Simulation summary

rev-vdW-DF2 run on the reaction Ru(cod)(CO)3(g) + 10 H2(g) → Ru(s) + 3 CO(g) + 8 CH4(g), cod: 1,5-cyclooctadiene (remark: this method missed its lab check, putting depositions too far uphill) finished: electronic reaction energy = -5.62 eV, reaction free energy with each gas at 1 bar (200 °C) = -5.40 eV, reaction free energy with each gas at 1 bar (300 °C) = -5.60 eV, reaction free energy with each gas at 1 bar (400 °C) = -5.76 eV
CCSD(T)//ωB97X-D3(BJ) run on gas-phase abstraction reaction of H atoms with InF3 to give InF2 and HF finished: reaction enthalpy at 298 K = -134.5 kJ/mol
rev-vdW-DF2 run on the reaction SiO* → O* + Si* on Ir(211) (remark: not checked against measurements) finished: reaction energy (each species adsorbed separately) = 0.00 eV
HSE06 on r²SCAN geometries run on borosilicate glass with four B for every 15 Si, containing one interstitial Al atom, charge q = +1, average of all cells (remark: not checked against measurements; the glass is a bond-switching model) finished: barrier to migrate 10 Å from its lowest site = 2.67 eV
optB88-vdW//rev-vdW-DF2 run on reaction Ti(N(CH3)2)3(NH2)(Cp)* + H* → Ti(N(CH3)2)2(NH2)(Cp)* + HN(CH3)2* on N/Ti-terminated TiN(100) (remark: this method puts whole depositions too far uphill) finished: reaction energy (each species adsorbed separately) = -1.78 eV
r²SCAN on r²SCAN+rVV10 geometries run on amorphous Si36O75H6 cell representing SiO2 with one OH per six silicon atoms, reaction Si-O + HCl → Si-Cl + H-O of one molecule with one Si-O bond, at a typical Si–O–Si linkage of 150°, breaking bond 1.6 Å, target Si bonded to 4 O, leaving O to 2 Si (remark: the same calculation in r2SCAN+rVV10 missed its lab check on reaction energies; the glass is a bond-switching model) finished: reaction energy (from the free gas and the empty glass, negative if favourable) = 0.77 eV
HSE06-D3//r²SCAN+rVV10 run on H2O on 4H-polytype SiC(000-1) whose top C atoms each carry one H, undissociated, 1.02 molecules/nm² (remark: not checked against measurements) finished: adsorption energy (negative if bound) = -0.16 eV
optB86b-vdW run on an antiparallel bilayer of SnSe2 in AbC AcB stacking, under a vertical pressure of 8 GPa, sites lettered from the bottom, anions in capitals (remark: not checked against measurements; sensitive to the choice of valence shells) finished: interlayer spacing between the facing atomic planes = 2.266 Å